Computed values

Crystal  Space group  System  Theory  Remark  Result
rhombohedral ordered AlP<sub>0.5</sub>As<sub>0.5</sub>  R3m  -  PET-MAD-S 1.6 (machine-learned potential)  without LO-TO splitting  highest phonon wavenumber at q = 0 (without LO–TO splitting) 413 cm^-1
beta-ZrSi  Cmcm  -2.25% biaxial strain in (010), no Poisson relaxation  DFT-PBE  -  average nearest-neighbor distance ⟨d<sub>NN</sub>⟩ 2.553 angstrom; minimum first-shell coordination distance d<sub>min</sub> of Zr 2.693 angstrom; maximum first-shell bond length around zirconium 2.900 angstrom